Calculated properties

Q: What does r²SCAN+rVV10 give for the reaction F* + SiMe3* → SiMe3F (ligand's removal by a reducing agent's fragment; following SiMe3F → SiMe3* + F*; the grafted Si is bonded to three W of the surface) on unpassivated W(110) surface (1.13 nm² supercell)?
A: The TS bond length of the longer of the two C–W bonds that are cleaved is 4.23 Å and the lower bound on the imaginary vibrational wavenumber of the transition state is 146 1/cm.